DFT results

| Compound | Symmetry | Theory | Result |
|---|---|---|---|
| C15 Laves phase BaPt₂ | - | r2SCAN meta-GGA | crystallographic density D_x 13.74 g/cm³; energy above the convex hull of competing phases -44 meV atom⁻¹; E_coh per atom 5.33 eV atom⁻¹; density of states at the Fermi level 0.46 per eV per atom |
| CsPdPtSe₃ | C2/m | r2SCAN+rVV10 | computed VBM–CBM gap 0.57 eV |